DFT results

## K2NpPuO6 [Fm-3m]
r2SCAN shifted to the HSE06 gap results
refractive index at long wavelengths: 2.14
electronic permittivity: 4.58
refractive index at 589 nm: 2.24
Abbe number: 13
onset of direct absorption at 1 per μm: 3.06 eV
calculated onset above band gap: 0.28 eV